Computed values

isolated Re adatom on Pt(111); GGA-PBEsol (remark: the same calculation in r2SCAN+rVV10 missed its lab check on metal adatoms); E_ads (vs. isolated atom, negative = bound) -5.790 eV
reaction AlH2(Cp)* → AlH2* + (Cp)* on Al-terminated D023-ZrAl3(110); optB88-vdW//rev-vdW-DF2 (remark: the same calculation in rev-vdW-DF2 missed its lab check); energy barrier for the surface reaction from the adsorbed initial state 0.58 eV; transition-state level on the energy profile, with the gas-phase reactant as zero -1.82 eV
elementary step CH₃CH(CH₃)OH* ⟶ CH₃CH(CH₃)O* + H* on a Ru(0001) surface precovered with trimethylenemethane, C(CH2)3, at 2.9 nm⁻², 1.02 nm² cell, tmm: trimethylenemethane; harmonic transition-state theory on r2SCAN+rVV10//rev-vdW-DF2 (remark: the same calculation in rev-vdW-DF2 missed its lab check on clean surfaces' barriers; may be too fast, as any rise to the separated fragments isn't counted); decadic logarithm of the forward rate coefficient in s⁻¹ at 200 °C 4.2; decadic logarithm of the forward rate coefficient in s⁻¹ at 300 °C 5.3; decadic logarithm of the forward rate coefficient in s⁻¹ at 400 °C 6.2; log10 of the probability of reaction per impinging gas molecule at 300 °C, provided the layer does not block it -7.1
zinc blende GaSb [#216], Si_Sb, charge -1, atom: Ga with 1 Si at 2.43 Å and 3 Sb at 2.68 to 2.69 Å, 2.4 Å from the defect; PBEsol ΔSCF on r2SCAN geometries (remark: such values missed their lab check, which had only other elements; one k-point can split like atoms by about 0.3 eV); Ga 2p core-level shift relative to the perfect crystal -0.37 eV
the reaction Rh(CH2CHCH2)(CO)2* → Rh(CH2CHCH2)(CO)* + CO* on Rh(111) precovered with 7.9 CO per nm², 1.01 nm² cell; RPBE//rev-vdW-DF2 (remark: the reactant is unbound in this method, so this means little); energy barrier for the surface reaction from the adsorbed initial state 0.45 eV
Q³ α-cristobalite SiO₂(101) surface (4.9 SiOH nm⁻²), band of the rock of CH3 bonded to N (mixed with the antisymmetric N-C stretch of CH3 bonded to N; the 4th highest in wavenumber of 4 such; one mode per cell) at the reacting site after the step O-H* + SiMe2(NMe2)2 → O-SiMe2(NMe2)* + HNMe2, 1.6 nm² cell; GGA-PBEsol (remark: not checked against measurements; the product may have lower forms; rough, from few k-points); IIR per cell (in-plane, x + y) 2.9 km/mol
O_i near the a-HfO₂/a-Al₂O₃ interface, 5.8 Å into the amorphous HfO2 from interface 1, bonded to 3 Hf + 1 O at charge +2, bonded to 4 Hf at charge -2; HSE (remark: one site in one model; a metastable level; includes a wider rearrangement of the stack; the defect moves or rebonds away from this site; not converged with the cell's size; its depth differs with its charge; this method missed its lab check); thermodynamic transition level ε(0/-1) relative to the valence band maximum of amorphous HfO₂ 1.78 eV; CTL (0/-1) depth below the a-HfO₂ CBM 3.78 eV; thermodynamic transition level ε(0/-1) relative to the valence band maximum of amorphous Al₂O₃ 1.95 eV; CTL (0/-1) depth below the a-Al₂O₃ CBM 3.49 eV
intermediate of the reaction WF₆ + Si(NH₂)(OSiH₃)₃ → W(NH₂)F₅ + SiF(OSiH₃)₃ in the gas phase, singlet, with both the old and the new bonds; second reactant: a molecular model of an amino group on oxide; surface modeled: silicon oxynitride; PW6B95-D3(BJ)//ωB97X-D3(BJ) (remark: not checked against measurements); relative enthalpy at 298 K (vs. separated reactants) 22.0 kJ mol⁻¹
polar Pca2₁ phase of ZrO₂ with 3.12 cat.% Zn and compensating vacancies on 1.56% of O sites, (001) film at 0% biaxial strain, one quasi-random Zr31ZnO63 cell, uniform polarization reversal with the polar and spacer layers swapping roles; r2SCAN+rVV10 (remark: this method missed its lab check; real films switch at far lower fields); Ec,int from the path's maximum slope, forward direction 8.4 MV/cm; ideal coercive field from the steepest point of the switching energy profile, backward 6.4 MV/cm
InMe3 adsorbed on hydroxylated monoclinic ZrO2(-111), with 2.3 terminal OH, 2.3 bridging OH and 2.3 H2O per nm², coverage 0.75 per nm², intact; r2SCAN+rVV10 (remark: not checked against measurements; a bond of the surface opens); electronic adsorption energy ΔE_ads, exothermic negative -1.13 eV
gas-phase abstraction SiH(N(CH3)2)3 + NH2 → Si(N(CH3)2)3 + NH3; PBE0-D3(BJ)//ωB97X-D3(BJ); molar reaction enthalpy ΔrH at T = 298 K -60.2 kJ mol⁻¹
hydroxyl-terminated monoclinic HfO₂(1̄11) with 2.3 terminal and 2.3 bridged OH per nm², band of the symmetric Mo-O stretch of O bonded to Hf and Mo (one mode per cell) at the reacting site after the step O-MoO2Cl* + H2O → O-MoO2(OH)* + HCl (earlier: MoO2Cl2 binds at O-H and loses Cl as HCl), 1.3 nm² cell; r2SCAN+rVV10 (remark: the product may have lower forms); mean length of the bonds involved in the stretch 1.763 Å; Cartesian spring constant between the bonded atoms along the internuclear axis 33.6 eV/Å²